First-principles data

Task: estimate the r2SCAN result for an O atom (bonded to 2 In and 1 Zn; 3.29 Å from the defect) at interstitial H (charge -1; as a hydroxyl; nearest metals Zn at 2.5 Å, In at 2.5 Å, In at 2.6 Å, Zn at 2.6 Å and In at 3.6 Å) in reduced-density amorphous InGaZnO4 (ρ = 5.24 g cm⁻³) (remark: not checked against measurements; a learned potential made the glass; metals trap two of the electrons, and in HSE06 such forms are almost never as stable as charge +1; includes a lasting rearrangement of the glass; without the cell's charged background, about 0.2 eV higher per unit of positive charge; with the core hole its sign may differ).
Answer: initial-state ΔBE(O 1s) vs. the O mean in the defect-free film -0.13 eV and O 1s binding energy shift without final-state effects, relative to the same atom in the absence of the defect 0.10 eV